{"formula": "rhombohedral Au2InSn", "sg": "R3m", "case": "(11-20) surface, 7.9 Å thick film", "xc": "PBEsol", "work function [eV]": 4.33}
{"formula": "Cd3Zn2S3Te2", "sg": "Cm", "case": "Ga substituting for Cd (site 3 of 3), 1 in 9", "xc": "SOGGA", "remark": "doubtful: the moment doesn't fit the electron count, so bands are partly filled on this k-mesh", "net spin moment of the cell [μB]": 0.556, "largest spin moment on one atom [μB]": 0.103}
{"formula": "trigonal Ca2MgS3", "sg": "P-3m1", "xc": "PBEsol", "calculated band gap [eV]": 2.33}
{"formula": "cubic TaMn", "sg": "Pm-3m", "xc": "r²SCAN+rVV10", "density of states within about 0.2 eV of the Fermi level [states/eV per atom]": 0.218, "mean Fermi velocity [10⁵ m/s]": 7.243}
{"formula": "tetragonal HfPd5In4", "sg": "P4/mmm", "case": "(110) surface, 4.7 Å thick film", "xc": "r2SCAN", "calculated band gap [eV]": 0.00}
{"formula": "monoclinic Pb7S3Se4", "sg": "C2/m", "xc": "r2SCAN", "lattice constant a [Å]": 7.453, "lattice constant b [Å]": 4.306, "lattice constant c [Å]": 24.75}
{"formula": "orthorhombic ordered Mg0.5Cd0.5CuO2", "sg": "Cmmm", "xc": "HSE06", "remark": "doubtful: it includes the strain energy of another functional's geometry", "energy of mixing from MgCd3O4 and MgCu3O4 in the Cmmm structure [meV/atom]": 240.7}
{"formula": "hexagonal Mg3RhCu2In3", "sg": "P-62m", "xc": "r2SCAN", "formation energy [eV per atom]": -0.18}